Calculated properties

LDA run on β-Sn, (101) face, 22.7 Å film finished: surface energy per unit area = 0.61 J/m2; vs lab value: Sn (I41/amd): mean surface energy = 0.68 J/m² (polycrystal)
vdW-DF-cx run on In2SbBi [#99] finished: calculated E_gap = 0.00 eV